{"compound": "wurtzite AlN", "space_group": "P6_3mc, #186", "system": "vacancy–Si defect pair (V_{Al}–Si_{Al}), charge +1, spin 3/2, about C1 symmetry, nucleus: Al with 4 N at 1.87 to 1.92 Å, 5.05 Å from the atom with the most spin", "method": "PBEsol on HSE06 geometries", "remark": "the ground state is unsure", "²⁷Al nuclear quadrupole coupling constant (NQCC) [MHz]": -3.29, "spin density integrated over the atom's Voronoi cell [electrons]": 0.002}
{"compound": "θ-Al2O3", "space_group": "C2/m", "system": "Mg on Al's site, charge 0, spin 1/2, on the Al site with 6 O at a mean 1.93 Å, about C1 symmetry, nucleus: Al with 6 O at 1.87 to 1.96 Å, 1.96 Å from the atom with the most spin", "method": "PBEsol on HSE06 geometries", "remark": "HSE06, which gave the structure, may spread the hole too far", "²⁷Al nuclear quadrupole coupling constant (NQCC) [MHz]": 2.89, "spin density integrated over the atom's Voronoi cell [electrons]": -0.004}